* MgPb3S3Se (space group R3m): PET-MAD-S 1.6 (machine-learned potential) lowest optical phonon at the zone centre (negative if imaginary) 37.36 cm⁻¹
* Ga2MgSc3 (space group P4/mmm): optB88-vdW (remark: doubtful: it includes the strain energy of another functional's geometry) formation energy -0.43 eV per atom
* InNa3Cl6 (space group R-3): r2SCAN+D3(BJ)-ATM formation energy -1.86 eV per atom
* CaI2 (space group P-62m): DFT-LDA calculated band gap 2.49 eV; vs measured: CaI2 (P-3m1): band gap = 6.0 eV
* AgZn2Nb (space group P4/mmm): r2SCAN+SOC volume 15.7 Å³ per atom
* Al8NiNb2 (space group P4/mmm): GGA-PBEsol volume 15.4 Å³ per atom
* ZnIr3W2 (space group P4/mmm): GGA-PBEsol phonon-limited resistivity at 300 K 9.3 μΩ cm
* GaFrO2 (space group I-42d): GGA-PBEsol volume 18.1 Å³ per atom
* Mo2V3 (space group R-3m), -1.5% [0001] uniaxial strain: HSE (remark: without LO-TO splitting) highest zone-center phonon 286 cm⁻¹
* BeMgCd2S2Se2 (space group Pm): WC hole mass (harmonic mean over directions) 0.408 m_e
* K2AgYI6 (space group R3): r2SCAN+SOC formation energy -1.51 eV per atom
* Sn2SSeTe2 (space group P3m1): DFT-LDA density of states within about 0.2 eV of the Fermi level 0.408 states/eV per atom
* HfHgLaAs3 (space group P21/m): GGA-PBEsol bulk modulus 75 GPa
* H2Ba2SOI2 (space group Cm): rev-vdW-DF2 electron effective mass 0.82 electron masses
* PtHf2S5Se (space group P3m1), -1% [1-100] uniaxial strain: rVV10 energy relative to the unstrained cell 0.921 meV/atom, uniaxial stress, positive in tension -1.342 GPa
* ZnScRbBr6 (space group P312): GGA-PBEsol (remark: without LO-TO splitting) highest zone-center phonon 262 cm⁻¹